Within r2SCAN+rVV10, orthorhombic Cd2AgTlS4 [Pmn21] is found to have a calculated band gap of 0.6 eV. hexagonal ScHBr2 [P63/mmc] was studied in r2SCAN, where its shear modulus equals 14 GPa and its Young's modulus equals 36 GPa. Within r2SCAN, Ce4O5 [I4/m] is found to have a formation energy of -3.2 eV/atom. cubic ZnNa2F4(1 0 0) [Fd-3m] was studied in r2SCAN, where its surface energy equals 0.6 J/m2. Within r2SCAN, tetragonal Zn2AuCuRh2Ge [I4mm] is found to have a formation energy of -0.3 eV/atom. Experimentally, SnSe2 (trigonal, P-3m1) has an electron mass of 0.4 m_e. cubic SnSe2 [Fd-3m] (carriers: electrons) was studied in HSE06 with spin-orbit coupling where it matters, over all directions, where its mean electron effective mass equals 0.37 m_e. MgInO(BO3) [Pnma] was studied in r2SCAN+U, scaled to measurement, where its energy of Mn²⁺'s emission from r2SCAN+U equals 1.85 eV. Within r2SCAN+rVV10, rhombohedral In2AuS3Cl [R-3m] is found to have a net magnetic moment of 0.0 μB/atom. Within r2SCAN, cubic Sn4Ni5Zr4(1 0 0) [P-43m] is found to have a surface energy of 1.8 J/m2. Si2O3Cl2 [R-3] was studied in derived from a search for surface states (r2SCAN+rVV10) (remark: a learned potential puts a cut that couldn't be used 0.31 J/m² lower), where its share of the crystal's semilocal gap that the face keeps equals 36 %. Within r2SCAN, SrCu2SnSe4 [Ama2] is found to have a density of 5.38 g/cm³, an energy above competing phases of 28 meV/atom and a cohesive energy of 3.70 eV/atom. Within HSE06, tetragonal MoSn10Pb4KTe16 [P4/mmm] is found to have a calculated band gap of 0.0 eV. ScZn2 [P6/mmm] (elements: metals) was studied in r2SCAN, where its energy of the cheapest swap of two unlike atoms equals 2.31 eV. monoclinic FeMn2SbO6(1 1 -2) [P21/c] was studied in r2SCAN+U, where its surface energy equals 1.2 J/m2. Within r2SCAN+rVV10, trigonal GaHgIO6 [P-31c] is found to have a shear modulus of 36 GPa and a Young's modulus of 98 GPa. tetragonal Ag2LiSbS4(1 0 1) [I-4] was studied in r2SCAN+rVV10, where its surface energy equals 0.4 J/m2. A H(i) center in monoclinic Ga2BeSiN4 [Pc] was studied in r2SCAN, where its binding energy of one added H atom equals -3.24 eV, its volume that one added H atom takes up equals 2.4 Å³ and its change of the cell's net moment with one H atom added equals 1 μB. TaW8 [R-3] was studied in r2SCAN, where its formation energy equals -0.1 eV/atom. rhombohedral Zr3C2Sb2(0001) [R-3m] was studied in r2SCAN, where its adsorption energy of whole H2O in r2SCAN equals -0.11 eV. monoclinic HfTe6 [C2/m] was studied in r2SCAN+D4, where its net magnetic moment equals 0.0 μB/atom. Within band alignment in G0W0 (on r2SCAN's bands), tetragonal AlGeAsO6(1 0 0) [P42nm] is found to have an ionisation energy by G0W0 of 10.18 eV and an electron affinity by G0W0 at the most stable face of 5.33 eV. Within r2SCAN+rVV10, rhombohedral Nb4Tl5Se8(0001) [R3m] is found to have a work function of 3.5 eV. Within the study of a defect (r2SCAN+rVV10, against HSE06's band edges), interstitial H in Ga3Al5Sb8 [P-4] is found to have a defect's formation energy in mid-gap, under the growth that favours it of 1.63 eV. Within r2SCAN, hexagonal InScSe2 [P63/mmc] is found to have a bulk modulus of 45 GPa.